Calculated properties

1. BiLi$_{3}$O$_{4}$ (space group I-43m), cell parameters taken from Li$_{3}$NbO$_{4}$: HSE06 mean nearest-neighbour distance 1.925 angstrom, average of the 3 shortest interatomic distances from the Bi site 1.974 angstrom
2. triiron boride (space group Pnma), uniaxial strain ∥ [001]: +1.5%, transverse dimensions constant: PBEsol mean nearest-neighbour distance 2.051 angstrom, minimum first-shell distance around B 2.036 angstrom, longest B–X distance (X = first-shell neighbor) 2.515 angstrom